Calculated properties

HSE predicts that FeRb2F4 [I4/mmm, No. 139] has a computed minimum direct band gap of 3.62 eV.
HSE predicts that NiAg3F6 [P2_1/c, No. 14] has a computed minimum direct band gap of 1.69 eV.
HSE gives WInOF2 [P4/mmm, No. 123] a computed minimum direct band gap of 0.43 eV.
HSE predicts that TiYSbO6 [P312, No. 149] has a computed minimum direct band gap of 4.79 eV, a computed energy gap including spin-orbit interaction of 4.64 eV and a computed min. direct gap (incl. SOC) of 4.79 eV.
HSE gives triiron tetraselenide (Fe3Se4) [I4_1, No. 80] a computed minimum direct band gap of 1.28 eV.
HSE gives PuTlNa2O6 [P2_1/c, No. 14] a computed minimum direct band gap of 2.68 eV.
HSE predicts that CdZnF4 [I41/a] has a computed minimum direct band gap of 5.98 eV and a computed energy gap including spin-orbit interaction of 5.88 eV.
HSE gives BiTeO4 [Cc, No. 9] a computed minimum direct band gap of 3.93 eV, a computed energy gap including spin-orbit interaction of 3.62 eV and a computed min. direct gap (incl. SOC) of 3.77 eV.
r2SCAN+rVV10 gives BiSrSe3 [P2_12_12_1, No. 19] a computed minimum direct band gap of 0.70 eV and a computed energy gap including spin-orbit interaction of 0.40 eV.
HSE gives chalcopyrite zinc silicon diarsenide [I-42d, No. 122] a computed minimum direct band gap of 1.77 eV and a computed energy gap including spin-orbit interaction of 1.71 eV. As measured, ZnSiAs2 (I-42d) has a smallest direct gap of 2.13 eV (chalcopyrite, 300 K, A transition, pseudodirect material) and a band gap of 1.7 eV (chalcopyrite, 300 K, direct).
GW (G0W0 from r2SCAN) predicts that actinium oxybromide (AcOBr) [P4/nmm, No. 129] has a computed minimum direct band gap of 6.39 eV, a quasiparticle weight at the valence band maximum of 0.79, a quasiparticle weight at the conduction band minimum of 0.85, a computed energy gap including spin-orbit interaction of 6.21 eV and a computed min. direct gap (incl. SOC) of 6.21 eV.
HSE gives C18H20CuN2O10S2 [P-1, No. 2] a computed minimum direct band gap of 3.59 eV.